{"formula": "ZrS2", "sg": "P-3m1", "case": "1T polytype, in shear on (0001) along [-1100], other stresses relaxed", "xc": "rev-vdW-DF2", "remark": "not checked against measurements; the indices depend on the axes' setting, which may be turned 180° about c from the usual one", "engineering shear strain at the peak stress [%]": 12.2}
{"formula": "SnS2", "sg": "P-3m1", "case": "1T polytype, in shear on (0001) along [2-1-10], other stresses relaxed", "xc": "optB88-vdW", "remark": "not checked against measurements; the indices depend on the axes' setting, which may be turned 180° about c from the usual one", "engineering shear strain at the peak stress [%]": 8.8}
{"formula": "SiC", "sg": "P63mc", "case": "wurtzite structure, in shear on (0001) along [2-1-10], other stresses relaxed", "xc": "RPBE", "remark": "not checked against measurements", "engineering shear strain at the peak stress [%]": 31.5}
{"formula": "VSi2", "sg": "No. 180", "case": "C40, [01-10](0001) shear, all other σ_ij = 0", "xc": "r2SCAN meta-GGA", "remark": "not checked against measurements", "engineering shear strain at the peak stress [%]": 21}
{"formula": "Si3N4", "sg": "P31c", "case": "α-Si3N4-type structure, in shear on (0001) along [-12-10], other stresses relaxed", "xc": "GGA-PBEsol", "remark": "not checked against measurements; the indices depend on the axes' setting, which may be turned 180° about c from the usual one; the crystal gives way abruptly", "engineering shear strain at the peak stress [%]": 29.8}
{"formula": "Ru", "sg": "P63/mmc", "case": "in shear on (11-22) along [-1-123], other stresses relaxed", "xc": "GGA-PBEsol", "remark": "not checked against measurements; in r2SCAN an instability sets in before the peak", "engineering shear strain at the peak stress [%]": 15.2}
{"formula": "KTaO3", "sg": "Pm-3m", "case": "cubic perovskite structure, in shear on (110) along [1-10], other stresses relaxed", "xc": "RPBE", "remark": "not checked against measurements; in r2SCAN an instability sets in before the peak", "engineering shear strain at the peak stress [%]": 28}
{"formula": "Al3Sc", "sg": "No. 221", "case": "L1₂ structure, shear on (001) along [110], all other stresses relaxed", "xc": "RPBE", "remark": "not checked against measurements; in r2SCAN an instability sets in before the peak", "engineering shear strain at the peak stress [%]": 28}
{"formula": "GaN", "sg": "No. 216", "case": "shear plane (111), shear direction [11-2], remaining stresses zero", "xc": "RPBE", "remark": "not checked against measurements; another distortion may set in much earlier", "engineering shear strain at the peak stress [%]": 49}
{"formula": "CdTe", "sg": "No. 216", "case": "shear plane (001), shear direction [110], remaining stresses zero", "xc": "r2SCAN meta-GGA", "remark": "not checked against measurements", "engineering shear strain at the peak stress [%]": 33.7}
{"formula": "Co", "sg": "No. 194", "case": "shear plane (0001), shear direction [2-1-10], remaining stresses zero", "xc": "r2SCAN meta-GGA", "remark": "not checked against measurements; this functional wrongly puts hcp cobalt above fcc, which may make its peak early; in PBEsol an instability sets in before the peak", "engineering shear strain at the peak stress [%]": 10.5}
{"formula": "AlP", "sg": "F-43m", "case": "in shear on (111) along [-1-12], other stresses relaxed", "xc": "RPBE", "remark": "not checked against measurements; in r2SCAN an instability sets in before the peak", "engineering shear strain at the peak stress [%]": 31.5}
{"formula": "NbC", "sg": "Fm-3m", "case": "in shear on (110) along [1-10], other stresses relaxed", "xc": "GGA-PBEsol", "remark": "not checked against measurements; in r2SCAN an instability sets in before the peak", "engineering shear strain at the peak stress [%]": 21}
{"formula": "Si2N2O", "sg": "No. 36", "case": "sinoite structure (c < b < a), shear system (001)[110], all other stresses zero", "xc": "r2SCAN meta-GGA", "remark": "not checked against measurements", "engineering shear strain at the peak stress [%]": 28}
{"formula": "GaSb", "sg": "No. 216", "case": "shear plane (001), shear direction [110], remaining stresses zero", "xc": "r2SCAN meta-GGA", "remark": "not checked against measurements", "engineering shear strain at the peak stress [%]": 28}